First-principles data

r2SCAN+U gives orthorhombic ZnVO3 [Pnma, orthorhombic] (300 K) a phonon frequency at which cumulative κ_lat reaches 50% of the total of 81 1/cm and a phonon frequency at which cumulative κ_lat reaches 90% of the total of 265 1/cm.

r2SCAN gives monoclinic IrSiSe [P2_1/c, monoclinic] (600 K) a phonon frequency at which cumulative κ_lat reaches 50% of the total of 66 1/cm and a phonon frequency at which cumulative κ_lat reaches 90% of the total of 121 1/cm.

r2SCAN gives tetragonal NbAs [I4_1md, tetragonal] (300 K) a phonon frequency at which cumulative κ_lat reaches 50% of the total of 133 1/cm and a phonon frequency at which cumulative κ_lat reaches 90% of the total of 208 1/cm.

r2SCAN gives monoclinic Ag2CdSiTeS3 [Cm, monoclinic] (300 K) a phonon frequency at which cumulative κ_lat reaches 50% of the total of 22 1/cm and a phonon frequency at which cumulative κ_lat reaches 90% of the total of 82 1/cm.

r2SCAN predicts that tetragonal YCoC [P4_2/mmc, tetragonal] (300 K) has a phonon frequency at which cumulative κ_lat reaches 50% of the total of 149 1/cm and a phonon frequency at which cumulative κ_lat reaches 90% of the total of 288 1/cm.

r2SCAN predicts that monoclinic MnSc2S4 [C2/m, monoclinic] (300 K) has a phonon frequency at which cumulative κ_lat reaches 50% of the total of 66 1/cm and a phonon frequency at which cumulative κ_lat reaches 90% of the total of 224 1/cm.

r2SCAN gives hexagonal Cu6GeNbS8 [P6_3mc, hexagonal] (600 K) a phonon frequency at which cumulative κ_lat reaches 50% of the total of 33 1/cm and a phonon frequency at which cumulative κ_lat reaches 90% of the total of 52 1/cm.

r2SCAN+U gives monoclinic CoFeGe2O6 [C2/c, monoclinic] (600 K) a phonon frequency at which cumulative κ_lat reaches 50% of the total of 68 1/cm and a phonon frequency at which cumulative κ_lat reaches 90% of the total of 199 1/cm.

r2SCAN+rVV10 predicts that MnGe2Se4 [R-3m] (at 600 K) has a phonon frequency at which cumulative κ_lat reaches 50% of the total of 62 1/cm and a phonon frequency at which cumulative κ_lat reaches 90% of the total of 102 1/cm.

r2SCAN gives LiBa2Fe2N3 [C2/c] (at 300 K) a phonon frequency at which cumulative κ_lat reaches 50% of the total of 49 1/cm and a phonon frequency at which cumulative κ_lat reaches 90% of the total of 138 1/cm.

r2SCAN gives Sr2AgAuO4 [C2/m] (at 300 K) a phonon frequency at which cumulative κ_lat reaches 50% of the total of 54 1/cm and a phonon frequency at which cumulative κ_lat reaches 90% of the total of 160 1/cm.

r2SCAN gives SrHfGeO5 [C2/c] (at 600 K) a phonon frequency at which cumulative κ_lat reaches 50% of the total of 80 1/cm and a phonon frequency at which cumulative κ_lat reaches 90% of the total of 584 1/cm.

r2SCAN gives LiBeBO3 [P-1] (at 300 K) a phonon frequency at which cumulative κ_lat reaches 50% of the total of 104 1/cm and a phonon frequency at which cumulative κ_lat reaches 90% of the total of 280 1/cm.

r2SCAN+rVV10 predicts that orthorhombic SiSe [Cmc2_1, orthorhombic] (300 K) has a phonon frequency at which cumulative κ_lat reaches 50% of the total of 71 1/cm and a phonon frequency at which cumulative κ_lat reaches 90% of the total of 240 1/cm.

r2SCAN+U gives monoclinic MnPdAsO6 [C2/c, monoclinic] (600 K) a phonon frequency at which cumulative κ_lat reaches 50% of the total of 96 1/cm and a phonon frequency at which cumulative κ_lat reaches 90% of the total of 227 1/cm.

r2SCAN predicts that triclinic AgPdO(PO4) [P-1, triclinic] (300 K) has a phonon frequency at which cumulative κ_lat reaches 50% of the total of 63 1/cm and a phonon frequency at which cumulative κ_lat reaches 90% of the total of 330 1/cm.

r2SCAN predicts that rhombohedral La6TeO12 [R-3, rhombohedral] (600 K) has a phonon frequency at which cumulative κ_lat reaches 50% of the total of 55 1/cm and a phonon frequency at which cumulative κ_lat reaches 90% of the total of 136 1/cm.

r2SCAN+U predicts that NiZrF6 [R-3] (at 300 K) has a phonon frequency at which cumulative κ_lat reaches 50% of the total of 67 1/cm and a phonon frequency at which cumulative κ_lat reaches 90% of the total of 197 1/cm.

r2SCAN predicts that CdGeP2 chalcopyrite (300 K) has a phonon frequency at which cumulative κ_lat reaches 50% of the total of 38 1/cm and a phonon frequency at which cumulative κ_lat reaches 90% of the total of 84 1/cm.

r2SCAN+rVV10 predicts that rhombohedral SbSiTe3 [R-3, rhombohedral] (300 K) has a phonon frequency at which cumulative κ_lat reaches 50% of the total of 28 1/cm and a phonon frequency at which cumulative κ_lat reaches 90% of the total of 76 1/cm.

r2SCAN+rVV10 gives rhombohedral AmI3 [R-3, rhombohedral] (300 K) a phonon frequency at which cumulative κ_lat reaches 50% of the total of 17 1/cm and a phonon frequency at which cumulative κ_lat reaches 90% of the total of 41 1/cm.

r2SCAN predicts that triclinic CaGe2O5 [P-1, triclinic] (300 K) has a phonon frequency at which cumulative κ_lat reaches 50% of the total of 79 1/cm and a phonon frequency at which cumulative κ_lat reaches 90% of the total of 233 1/cm.

r2SCAN+rVV10 predicts that CsDyS2 [P63/mmc] (at 300 K) has a phonon frequency at which cumulative κ_lat reaches 50% of the total of 52 1/cm and a phonon frequency at which cumulative κ_lat reaches 90% of the total of 107 1/cm.

r2SCAN gives orthorhombic Ta3N5 (600 K) a phonon frequency at which cumulative κ_lat reaches 50% of the total of 63 1/cm and a phonon frequency at which cumulative κ_lat reaches 90% of the total of 255 1/cm.

r2SCAN predicts that hexagonal Ni3Sn (600 K) has a phonon frequency at which cumulative κ_lat reaches 50% of the total of 86 1/cm and a phonon frequency at which cumulative κ_lat reaches 90% of the total of 196 1/cm.

r2SCAN+rVV10 gives rhombohedral Tl3Sc3PaS8 [R-3m, rhombohedral] (300 K) a phonon frequency at which cumulative κ_lat reaches 50% of the total of 64 1/cm and a phonon frequency at which cumulative κ_lat reaches 90% of the total of 238 1/cm.

r2SCAN+rVV10 predicts that MgCdTe2 [Pmc21] (at 300 K) has a phonon frequency at which cumulative κ_lat reaches 50% of the total of 25 1/cm and a phonon frequency at which cumulative κ_lat reaches 90% of the total of 61 1/cm.

r2SCAN+rVV10 gives monoclinic Ba3Sr2CaTe6 [C2/m, monoclinic] (600 K) a phonon frequency at which cumulative κ_lat reaches 50% of the total of 42 1/cm and a phonon frequency at which cumulative κ_lat reaches 90% of the total of 82 1/cm.

r2SCAN gives δ-SrSiO3 (300 K) a phonon frequency at which cumulative κ_lat reaches 50% of the total of 46 1/cm and a phonon frequency at which cumulative κ_lat reaches 90% of the total of 133 1/cm.

r2SCAN gives trigonal SrGe4O9 [P321, trigonal] (600 K) a phonon frequency at which cumulative κ_lat reaches 50% of the total of 121 1/cm and a phonon frequency at which cumulative κ_lat reaches 90% of the total of 383 1/cm.

r2SCAN gives monoclinic CaGeSiO5 [C2/c, monoclinic] (600 K) a phonon frequency at which cumulative κ_lat reaches 50% of the total of 80 1/cm and a phonon frequency at which cumulative κ_lat reaches 90% of the total of 322 1/cm.

r2SCAN+U gives tetragonal MnSn2O6 [P4_2/mnm, tetragonal] (300 K) a phonon frequency at which cumulative κ_lat reaches 50% of the total of 85 1/cm and a phonon frequency at which cumulative κ_lat reaches 90% of the total of 204 1/cm.